Computed values

At the PET-OMAD-S (machine-learned potential) level, YGaN2 (P-4m2) (-1% biaxial strain in the (001) plane) shows a strain energy of 1.782 meV atom⁻¹ and an average in-plane normal stress (+ tensile, − compressive) of -1.786 GPa.
According to DFT-LDA, SiC (P-6m2) (-1% biaxial strain in the (0001) plane) has a strain energy of 6.347 meV atom⁻¹ and an average in-plane normal stress (+ tensile, − compressive) of -7.798 GPa.